Computed values

| crystal | system | theory | result |
|---|---|---|---|
| α-cristobalite SiO2(101) with 4.9 single silanols per nm² | reaction O-GaEt2* + N2H4 → O-GaEt(NHNH2)* + C2H6 (co-reactant's ligand exchange; following O-H* + GaEt3 → O-GaEt2* + C2H6; the grafted Ga is bonded to one O and one OH of the surface), 1.63 nm² cell | r2SCAN+rVV10 | zero-point correction to the barrier height measured from the adsorbed reactants -0.12 eV; zero-point vibrational energy (ZPVE) correction to the transition state energy with respect to the isolated reactants -0.07 eV; ΔZPVE from isolated reactants to isolated products -0.04 eV |
| Si(100)(2×1) with two F atoms per dimer (one on each Si) | etch step ClF(g) → Cl (on the site's own Si) + F (on a further Si and a further Si), with the surface's Si-Si parted (the first reaction of ClF near the Si-Si dimer bond of (*Si)2(*SiF)SiF), computational cell spanning 1.18 nm² in the surface plane | r2SCAN+rVV10 | ΔZPE‡ (relative to the adsorbed state) -0.02 eV; zero-point correction to the barrier measured from the separated reactants 0.00 eV; ΔZPE_ads (before reaction) 0.02 eV; zero-point vibrational energy (ZPVE) contribution to the reaction energy from isolated reactants to product 0.03 eV |